Calculated properties

ωB97M-V/SMD//B3LYP-D4 predicts that the second transition state in the aqueous cleavage of the Si-C bond of Si(OH)3-CH3 (a cluster model of a low-k organosilicate) by two HF (3 further explicit waters, etchant at 1 mol/L, its parts already together, associative path; at this point: Si-C breaks and 2 H transfers) has a Si-C Wiberg bond order (bond to the leaving group) of 0.42, an intrinsic atomic orbital charge on the central Si of 1.89 e and an intrinsic atomic orbital charge on the leaving C of -0.88 e.
ωB97M-V/SMD//B3LYP-D4 gives the second transition state in the aqueous oxidation of the Si-C bond of Si(OH)3-CH2SiH3 (a cluster model of SiC or SiCO) by H2O2 (3 further explicit waters, etchant at 1 mol/L, multistep oxidation; at this point: C-O forms, Si-C breaks, O-O breaks and H transfer) a Si-C Wiberg bond order (bond to the leaving group) of 0.52, an intrinsic atomic orbital charge on the central Si of 1.81 e and an intrinsic atomic orbital charge on the leaving C of -1.02 e.
ωB97M-V/SMD//B3LYP-D4 predicts that the first transition state in the aqueous cleavage of the Si-C bond of Si(OH)3-CH3 (a cluster model of a low-k organosilicate) by water (3 further explicit waters, in pure water, associative path; at this point: Si-O forms and 2 H transfers) has a Si-C Wiberg bond order (bond to the leaving group) of 0.77, an intrinsic atomic orbital charge on the central Si of 1.77 e, an intrinsic atomic orbital charge on the leaving C of -0.92 e and a Si-O Wiberg bond order (forming bond) of 0.47.
ωB97M-V/SMD//B3LYP-D4 predicts that the first transition state in the aqueous cleavage of the Si-C bond of Si(OSiH3)(OH)2-CH3 (a cluster model of a low-k organosilicate) by water (3 further explicit waters, in pure water, associative path; at this point: Si-O forms and 2 H transfers) has a Si-C Wiberg bond order (bond to the leaving group) of 0.77, an intrinsic atomic orbital charge on the central Si of 1.76 e, an intrinsic atomic orbital charge on the leaving C of -0.91 e and a Si-O Wiberg bond order (forming bond) of 0.49.
ωB97M-V/SMD//B3LYP-D4 gives the second transition state in the aqueous oxidation of the Si-C bond of Si(OSiH3)3-CH3 (a cluster model of a low-k organosilicate) by HO2⁻ (3 further explicit waters, etchant at 1 mol/L, multistep oxidation; at this point: C-O forms, Si-C breaks and O-O breaks) (remark: probably too high, as this functional overestimates saddles with a long O-O bond) a Si-C Wiberg bond order (bond to the leaving group) of 0.44, an intrinsic atomic orbital charge on the central Si of 1.80 e and an intrinsic atomic orbital charge on the leaving C of -0.74 e.
ωB97M-V/SMD//B3LYP-D4 gives the second transition state in the aqueous cleavage of the Si-C bond of SiF-CH2 at a corner of the cage Si4(CH2)6, whose other corners bear H (a cluster model of SiC) by water (3 further explicit waters, in pure water, associative path; at this point: 2 H transfers) a Si-C Wiberg bond order (bond to the leaving group) of 0.66, an intrinsic atomic orbital charge on the central Si of 1.58 e and an intrinsic atomic orbital charge on the leaving C of -1.11 e.
ωB97M-V/SMD//B3LYP-D4 predicts that the intermediate in the aqueous cleavage of the Si-C bond of Si(OH)F2-CH3 (a cluster model of a low-k organosilicate) by OH⁻ (3 further explicit waters, etchant at 1 mol/L, associative path; at this point: adduct) has a Si-C Wiberg bond order (bond to the leaving group) of 0.76, an intrinsic atomic orbital charge on the central Si of 1.86 e and an intrinsic atomic orbital charge on the leaving C of -0.94 e.
ωB97M-V/SMD//B3LYP-D4 predicts that the intermediate in the aqueous cleavage of the Si-C bond of Si(OH)3-CH2SiH3 (a cluster model of SiC or SiCO) by HF2⁻ (no further explicit waters, etchant at 1 mol/L, associative path; at this point: adduct) has a Si-C Wiberg bond order (bond to the leaving group) of 0.72, an intrinsic atomic orbital charge on the central Si of 1.82 e, an intrinsic atomic orbital charge on the leaving C of -1.12 e and a Si-F Wiberg bond order (new bond) of 0.45.
ωB97M-V/SMD//B3LYP-D4 predicts that the intermediate in the aqueous cleavage of the Si-C bond of Si(OSiH3)3-CH3 (a cluster model of a low-k organosilicate) by HF2⁻ (3 further explicit waters, etchant at 1 mol/L, associative path; at this point: adduct) has a Si-C Wiberg bond order (bond to the leaving group) of 0.80, an intrinsic atomic orbital charge on the central Si of 1.79 e, an intrinsic atomic orbital charge on the leaving C of -0.91 e and a Si-F Wiberg bond order (new bond) of 0.44.
ωB97M-V/SMD//B3LYP-D4 gives the transition state in the aqueous cleavage of the Si-C bond of Si(CH2SiH3)2(OH)-CH2SiH3 (a cluster model of SiC or SiCO) by water (3 further explicit waters, in pure water, direct path with no adduct; at this point: Si-O forms, Si-C breaks and H transfer) a Si-C Wiberg bond order (bond to the leaving group) of 0.17, an intrinsic atomic orbital charge on the central Si of 1.66 e, an intrinsic atomic orbital charge on the leaving C of -1.19 e and a Si-O Wiberg bond order (forming bond) of 0.52.
ωB97M-V/SMD//B3LYP-D4 gives the second transition state in the aqueous cleavage of the Si-C bond of Si(OH)3-CH2CH2SiH3 (a cluster model of SiC or SiCO) by HF (3 further explicit waters, etchant at 1 mol/L, associative path; at this point: Si-C breaks and 2 H transfers) a Si-C Wiberg bond order (bond to the leaving group) of 0.40, an intrinsic atomic orbital charge on the central Si of 1.87 e and an intrinsic atomic orbital charge on the leaving C of -0.72 e.
ωB97M-V/SMD//B3LYP-D4 gives the first transition state in the aqueous oxidation of the Si-C bond of Si(OH)3-CH3 (a cluster model of a low-k organosilicate) by peracetic acid (3 further explicit waters, etchant at 1 mol/L, multistep oxidation; at this point: Si-O forms) a Si-C Wiberg bond order (bond to the leaving group) of 0.80, an intrinsic atomic orbital charge on the central Si of 1.80 e, an intrinsic atomic orbital charge on the leaving C of -0.93 e and a Si-O Wiberg bond order (forming bond) of 0.22.
ωB97M-V/SMD//B3LYP-D4 gives the second transition state in the aqueous cleavage of the Si-C bond of SiF3-CH3 (a cluster model of a low-k organosilicate) by OH⁻ (6 further explicit waters, etchant at 1 mol/L, associative path; at this point: Si-O forms, Si-C breaks and H transfer) a Si-C Wiberg bond order (bond to the leaving group) of 0.37, an intrinsic atomic orbital charge on the central Si of 1.93 e, an intrinsic atomic orbital charge on the leaving C of -0.91 e and a Si-O Wiberg bond order (forming bond) of 0.40.
ωB97M-V/SMD//B3LYP-D4 predicts that the first transition state in the aqueous oxidation of the Si-C bond of Si(OH)3-CH2SiH3 (a cluster model of SiC or SiCO) by H2SO5 (3 further explicit waters, etchant at 1 mol/L, its parts already together, multistep oxidation; at this point: Si-O forms and 2 H transfers) has a Si-C Wiberg bond order (bond to the leaving group) of 0.80, an intrinsic atomic orbital charge on the central Si of 1.81 e, an intrinsic atomic orbital charge on the leaving C of -1.12 e and a Si-O Wiberg bond order (forming bond) of 0.18.
ωB97M-V/SMD//B3LYP-D4 predicts that the first transition state in the aqueous cleavage of the Si-C bond of SiF3-CH3 (a cluster model of a low-k organosilicate) by acid hydrolysis with H3O⁺ (4 further explicit waters, etchant at 1 mol/L, associative path; at this point: Si-O forms and H transfer) has a Si-C Wiberg bond order (bond to the leaving group) of 0.81, an intrinsic atomic orbital charge on the central Si of 1.93 e, an intrinsic atomic orbital charge on the leaving C of -0.94 e and a Si-O Wiberg bond order (forming bond) of 0.39.
ωB97M-V/SMD//B3LYP-D4 predicts that the first transition state in the aqueous cleavage of the Si-C bond of SiF3-CH3 (a cluster model of a low-k organosilicate) by water (helped by ethylenediamine) (3 further explicit waters, etchant at 1 mol/L, associative path; at this point: Si-O forms and H transfer) has a Si-C Wiberg bond order (bond to the leaving group) of 0.85, an intrinsic atomic orbital charge on the central Si of 2.00 e, an intrinsic atomic orbital charge on the leaving C of -0.95 e and a Si-O Wiberg bond order (forming bond) of 0.06.
ωB97M-V/SMD//B3LYP-D4 gives the first transition state in the aqueous cleavage of the Si-C bond of Si(OH)3-CH2SiH3 (a cluster model of SiC or SiCO) by water (helped by NH3) (3 further explicit waters, etchant at 1 mol/L, associative path; at this point: Si-O forms and H transfer) a Si-C Wiberg bond order (bond to the leaving group) of 0.74, an intrinsic atomic orbital charge on the central Si of 1.77 e, an intrinsic atomic orbital charge on the leaving C of -1.11 e and a Si-O Wiberg bond order (forming bond) of 0.35.
ωB97M-V/SMD//B3LYP-D4 gives the second transition state in the aqueous cleavage of the Si-C bond of Si(OH)3-C≡CH (a cluster model of a low-k film, as made or after a plasma) by water (3 further explicit waters, in pure water, associative path; at this point: Si-C breaks and 2 H transfers) a Si-C Wiberg bond order (bond to the leaving group) of 0.22, an intrinsic atomic orbital charge on the central Si of 1.88 e and an intrinsic atomic orbital charge on the leaving C of -0.55 e.
ωB97M-V/SMD//B3LYP-D4 gives the intermediate in the aqueous cleavage of the Si-C bond of Si(OH)3-CH2SiH3 (a cluster model of SiC or SiCO) by acid hydrolysis with H3O⁺ (no further explicit waters, etchant at 1 mol/L, direct path with no adduct; at this point: with the bond whole) a Si-C Wiberg bond order (bond to the leaving group) of 0.37, an intrinsic atomic orbital charge on the central Si of 1.98 e and an intrinsic atomic orbital charge on the leaving C of -1.03 e.
ωB97M-V/SMD//B3LYP-D4 gives the second transition state in the aqueous cleavage of the Si-C bond of Si(OH)3-CH2Cl (a cluster model of a low-k film, as made or after a plasma) by F⁻ (3 further explicit waters, etchant at 1 mol/L, associative path; at this point: Si-C breaks and H transfer) a Si-C Wiberg bond order (bond to the leaving group) of 0.14, an intrinsic atomic orbital charge on the central Si of 1.96 e and an intrinsic atomic orbital charge on the leaving C of -0.79 e.
ωB97M-V/SMD//B3LYP-D4 gives the first transition state in the aqueous cleavage of the Si-C bond of Si(OH)3-CH2SiH3 (a cluster model of SiC or SiCO) by F⁻ (no further explicit waters, etchant at 1 mol/L, associative path; at this point: Si-F forms) a Si-C Wiberg bond order (bond to the leaving group) of 0.75, an intrinsic atomic orbital charge on the central Si of 1.83 e, an intrinsic atomic orbital charge on the leaving C of -1.13 e and a Si-F Wiberg bond order (forming bond) of 0.17.
ωB97M-V/SMD//B3LYP-D4 gives the intermediate (INT) along the aqueous-phase pathway for Si–C bond breaking by the OH⁻ anion in the Si(NH2)3-CH2SiH3 cluster model of SiCN (3 further explicit waters, etchant at 1 mol/L, associative path; at this point: adduct) a Si-C Wiberg bond order (bond to the leaving group) of 0.70, an intrinsic atomic orbital charge on the central Si of 1.65 e, an intrinsic atomic orbital charge on the leaving C of -1.09 e and a Si-O Wiberg bond order (new bond) of 0.51.
ωB97M-V/SMD//B3LYP-D4 predicts that the first transition state in the aqueous cleavage of the Si-C bond of Si(OH)3-CH=CH2 (a cluster model of a low-k film, as made or after a plasma) by F⁻ (3 further explicit waters, etchant at 1 mol/L, associative path; at this point: Si-F forms) has a Si-C Wiberg bond order (bond to the leaving group) of 0.73, an intrinsic atomic orbital charge on the central Si of 1.78 e, an intrinsic atomic orbital charge on the leaving C of -0.58 e and a Si-F Wiberg bond order (forming bond) of 0.24.
ωB97M-V/SMD//B3LYP-D4 gives the first intermediate in the aqueous cleavage of the Si-C bond of SiF3-CH3 (a cluster model of a low-k organosilicate) by HF2⁻ (2 further explicit waters, etchant at 1 mol/L, associative path; at this point: adduct) a Si-C Wiberg bond order (bond to the leaving group) of 0.78, an intrinsic atomic orbital charge on the central Si of 1.96 e and an intrinsic atomic orbital charge on the leaving C of -0.95 e.